[ωB97M-V/SMD//B3LYP-D4] aqueous cleavage of the Ga-O bond of Ga(OH)2(H2O)-OZn(OH)(H2O)2 (a cluster model of an oxide of In, Ga, Zn or Sn, such as IGZO or ITO) by acid hydrolysis with H3O⁺, 3 additional explicit water molecules, 1 M etchant, hydrolysis (remark: this method missed its lab check; includes the metal's uptake of water; the metal may hold too few waters; forms with a further bridge, which can be much lower, were left out): electronic energy of the transition state relative to the separated reactants (Ga-O forms, Ga-O breaks and H transfer) = -66.2 kJ/mol, product complex (PC) electronic energy relative to infinitely separated reactants = -122.4 kJ/mol
[ωB97M-V/SMD//B3LYP-D4] neutral In–N bond hydrolysis in In(OH)F(H₂O)–NHIn(OH)₂(H₂O) (InN cluster model) in water, hydrolytic cleavage in neat water with 3 additional explicit waters (remark: this method missed its lab check; includes the metal's uptake of water; the metal may hold too few waters; forms with a further bridge, which can be much lower, were left out): electronic energy of the transition state relative to the separated reactants (In-N breaks and H transfer) = -44.8 kJ/mol